{"compound": "InNi₂TiZrSb", "space_group": "No. 43", "method": "PBEsol", "mixing energy relative to Ti₂Ni₂InSb and Zr₂Ni₂InSb in the I-42d structure [meV per atom]": 15.04}